Computed values

orthorhombic CsPbAs (Imm2, No. 44) by r²SCAN+rVV10 -> formation energy per atom -0.43 eV/atom
V3BeN (Cmcm) by DFT-r2SCAN -> formation energy per atom -0.75 eV/atom